First-principles data

We ran r2SCAN+rVV10 and r2SCAN on InGeS$_3$ (P$\bar{3}$1m, trigonal) and found that its m* (hole polaron) is 1.9 m_e. When CoGe(001)/PtGe$_2$(010) is calculated with r2SCAN+rVV10 (remark: the work of separation and contact potential missed their lab checks), the interfacial work of separation is 2.55 J/m2 and the ΔΦ (CoGe relative to PtGe$_2$) is -0.33 eV.